Simulation summary

Within r²SCAN+rVV10, Br adsorbed on clean Si(111)-2×2 (adatom and rest-atom structure), 5.2 atoms/nm² (surface unit cell of 1.53 nm²) (remark: a rebuilt layer, which a real surface needn't reach) is found to have a Q_Bader (mean, before modification) of surface Si that ends up bonded to 1 added Br of 0.05 e, an average Bader charge on surface Si atoms with 1 added Br, after surface modification of 0.56 e, an initial mean bond distance to back-bonded Si neighbors, intact bonds, for surface Si that takes up 1 added Br of 2.399 Å and a d_bb(Si–Si), mean over intact back bonds, after modification, surface Si bonded to 1 added Br of 2.393 Å.